Calculated properties

r²SCAN run on ScIn6GaN8 (space group C2/m), neutral N vacancy (site 2 of 4), 32-atom cell finished: average nearest-neighbor outward relaxation at the defect site = 0.005 Å, maximum change in position of a host atom = 0.044 Å